oxygen adsorbed on Cu(111) with a subsurface Ni layer by PET-MAD (a learned potential) => adsorption energy ΔE_O at θ = 1/4 ML -2.55 eV, adsorption energy of oxygen on increasing the coverage from 1/4 to 1/2 ML -1.32 eV, E_ads(O) from 1/2 to 1 ML 0.329 eV, O–surface stretching frequency at 1/4 ML 483 cm^-1
a Σ13(320) grain boundary in Mo with S for its roomy atom and S for its tight atom by LDA (SIESTA, on a learned potential's structure, single-ζ) => specific resistance γR 0.9405 fΩ m²
C jump along Si(0)–Si(II)–NH (NH in place of O) in Si(001)/SiO2 interface model A (entry 47, d(Si–Si) = 2.36 Å, ∠Si–O–Si = 147°) by r²SCAN (VASP, on a learned potential's structure, mesh: 2) => energy difference for the hop (final minus initial) 1.31 eV, migration barrier 2.61 eV
the insertion of BCl into ClH2Si-Cl by OrbMol (a learned potential, on PBE0 structures) => well depth of the reactant complex 2.14 kJ/mol, insertion TS energy relative to isolated reactants 2.72 kJ/mol, energy of reaction -223.48 kJ/mol
Sn_Si defect at film site 2 of Si/a-Ti0.50Si0.50 interface sample 4 (coordination environment: 5 Ti, 2 Si) by r²SCAN (VASP, relaxed, force limit: 0.01, spin orbit: False) => E_seg (bulk → site) -0.569 eV, change in electron Schottky barrier height 0.0218 eV, V_doped − V_undoped 9.32 Å3
chemisorbed O on 1 ML Co/Ni(111) strained by +3.6% by PET-MAD (a learned potential) => adsorption energy ΔE_O at θ = 1/4 ML -4.39 eV, adsorption energy of oxygen on increasing the coverage from 1/4 to 1/2 ML -3.80 eV, E_ads(O) from 1/2 to 1 ML -2.92 eV, O–surface stretching frequency at 1/4 ML 502 cm^-1
(10-12) grain boundary in Ru with interstitial C at site 3 by PET-MAD (a learned potential) => E_seg per defect 0.133 eV, excess free volume 0.508 Å
O-covered Rh(111) prepared by dosing 5 L of O2 at 300 K by kinetic Monte Carlo on BEEF-vdW (VASP) => oxygen surface coverage 0.34 ML
As substituting for Ge in plane 2 (site 3, 1 Ge and 3 Si neighbors) at the a-Ti0.50(Si,Ge)0.50/Si0.5Ge0.5 interface, sample 11 by HSE06 with spin–orbit coupling => E_seg (bulk → site) -0.724 eV, change in electron Schottky barrier height -0.775 eV
oxygen on Zr(0001) at +2% strain by r²SCAN (our DFT code) => adsorption energy ΔE_O at θ = 1/4 ML -6.31 eV, adsorption energy of oxygen on increasing the coverage from 1/4 to 1/2 ML -6.18 eV, E_ads(O) from 1/2 to 1 ML -5.67 eV, O–surface stretching frequency at 1/4 ML 420 cm^-1
SiCl(SiH3) insertion into H3Si-NH2 by CCSD(T) at the basis limit => well depth of the reactant complex 91.05 kJ/mol, insertion TS energy relative to isolated reactants -31.58 kJ/mol, energy of reaction -206.72 kJ/mol
Σ13(510) W grain boundary co-doped with B in interstitial position 1 and S on the open W site by PET-MAD (a learned potential) => E_seg per defect -2.55 eV, excess free volume 1.22 Å
chemisorbed O on 1 ML Li/Au(111) strained by +2% by r²SCAN (VASP) => adsorption energy ΔE_O at θ = 1/4 ML -4.64 eV, adsorption energy of oxygen on increasing the coverage from 1/4 to 1/2 ML -3.50 eV, E_ads(O) from 1/2 to 1 ML 0.359 eV, Φ(1/4 ML) − Φ(clean) 0.0089 eV, O–surface stretching frequency at 1/4 ML 186 cm^-1
variant 2 of the Ru (10-14) GB by PET-MAD (a learned potential, grain ang: 20, relaxed ang: 14) => grain boundary energy per unit area 1.57 J/m2, excess free volume 0.237 Å
O/Al/Zn/Al(111) at -2.5% strain by HSE06 (our DFT code, free layers: 2, k points: 12, layers: 4) => adsorption energy ΔE_O at θ = 1/4 ML -4.41 eV, adsorption energy of oxygen on increasing the coverage from 1/4 to 1/2 ML -4.64 eV, E_ads(O) from 1/2 to 1 ML -4.81 eV, Φ(1/4 ML) − Φ(clean) 0.11 eV
Se for Si in the film (site 8, with 7 Ti and 2 Si as neighbours) at a contact of amorphous Ti0.50Si0.50 on Si, sample 11 by r²SCAN (VASP, relaxed) => E_seg (bulk → site) -0.967 eV, change in electron Schottky barrier height 0.00723 eV, V_doped − V_undoped 2.91 Å3